Calculated properties

3C-SiC in F-43m, Fe on Si's site, 3C polytype, charge +1, spin 1/2, about D2d symmetry, nucleus: Si with 4 C at 1.88 to 1.91 Å, 3.1 Å from the atom with the most spin, mean of 8 alike by hybrid DFT (HSE06) (remark: the ground state is unsure; may be spin-contaminated; the isotropic part lacks core polarization) => ²⁹Si A-tensor principal component of least magnitude -10.5 MHz, ²⁹Si principal hyperfine coupling constant (intermediate in magnitude) -11.0 MHz, silicon-29 hyperfine interaction along the principal axis of strongest coupling -13.1 MHz
diamond cubic silicon, Zn-Cr pair (Zn_Si–Cr_i), charge +1, spin 3/2, about C3v symmetry, nucleus: Si with 4 Si at 2.36 to 2.40 Å and 1 Cr at 2.87 Å, 2.87 Å from the atom with the most spin, mean of 3 alike by hybrid DFT (HSE06) (remark: may be spin-contaminated; the isotropic part lacks core polarization) => ²⁹Si A-tensor principal component of least magnitude -0.45 MHz, ²⁹Si principal hyperfine coupling constant (intermediate in magnitude) 0.74 MHz, silicon-29 hyperfine interaction along the principal axis of strongest coupling -3.85 MHz
beta-silicon nitride in #176, Nb-for-Si substitution (NbSi), charge 0, spin 1/2, about Cs symmetry, nucleus: Si with 4 N at 1.71 to 1.76 Å, 3.0 Å from the atom with the most spin, mean of 2 alike by hybrid DFT (HSE06) (remark: the isotropic part lacks core polarization) => ²⁹Si A-tensor principal component of least magnitude -15.5 MHz, ²⁹Si principal hyperfine coupling constant (intermediate in magnitude) -16.5 MHz, silicon-29 hyperfine interaction along the principal axis of strongest coupling -17.5 MHz